Computed values

Crystal & Case & Functional & Remark & O 1s XPS binding energy shift vs. the mean over O atoms in the defect-free film [eV] \\
\hline
InGaZnO4 (amorphous, low density, 4.75 g/cm³) & O atom (neighbours Ga at 1.85 Å (which has 4 O), Ga at 1.85 Å (4 O), Zn at 2.01 Å (3 O); 2.92 Å from the defect) at interstitial H (charge -1; as H on metal; nearest metals Zn at 1.7 Å, In at 2.2 Å, In at 2.2 Å, Ga at 2.9 Å and In at 3.3 Å) & LAK ΔSCF on r2SCAN geometries & not checked against measurements; a learned potential made the glass; usually not the lowest form at this charge; includes a lasting rearrangement of the glass; without the cell's charged background, about 0.2 eV higher per unit of positive charge & -0.09 \\